[PBEsol] HfMoAs [P-62m], (10-10) surface, 18.3 Å film: E_surf = 2.26 J m-2
[BEEF-vdW] InGa3AsSb3 [Cm], (010) surface, 13.8 Å film (remark: doubtful: it includes the strain energy of another functional's geometry): E_surf = 0.33 J m-2
[HSE06] WMoCrC3 [P3m1], (11-20) surface, 8.5 Å film (remark: doubtful: it includes the strain energy of another functional's geometry): E_surf = 3.73 J m-2
[HSE06] hafnium iridium germanide HfIrGe [Pnma, no. 62], (100) surface plane, film 6.5 angstroms in thickness (remark: doubtful: it includes the strain energy of another functional's geometry): E_surf = 2.05 J m-2
[HSEsol] Nb2CuCS2 (11-20) [P3m1, no. 156], film 5.0 angstroms in thickness (remark: doubtful: it includes the strain energy of another functional's geometry): E_surf = 1.46 J m-2
[PET-OMat-S (machine-learned potential)] Ti8Zn [I4/mmm], (100) surface, 8.6 Å film: E_surf = 1.91 J m-2
[MS0] tetragonal YC2 (001) [I4/mmm, no. 139], film 9.2 angstroms in thickness (remark: doubtful: it includes the strain energy of another functional's geometry): E_surf = 1.10 J m-2
[WC] scandium titanium nitride Sc4TiN4 [I4/m, no. 87], (100) surface plane, film 13.9 angstroms in thickness (remark: doubtful: it includes the strain energy of another functional's geometry): E_surf = 2.10 J m-2
[HSE06] intermetallic HfIr2Zn (110) [Fm-3m, no. 225], film 6.6 angstroms in thickness (remark: doubtful: it includes the strain energy of another functional's geometry): E_surf = 2.35 J m-2
[SevenNet-0+D3(BJ) (machine-learned potential)] Ca4O3F2 [C2/m], (110) surface, 12.6 Å film: E_surf = 1.60 J m-2
[mBEEF] BaZn2AsSb [P4/nmm], (100) surface, 7.3 Å film (remark: doubtful: it includes the strain energy of another functional's geometry): E_surf = 0.44 J m-2
[r2SCAN] RbK2I3 [Immm], (100) surface, 10.0 Å film: E_surf = 0.20 J m-2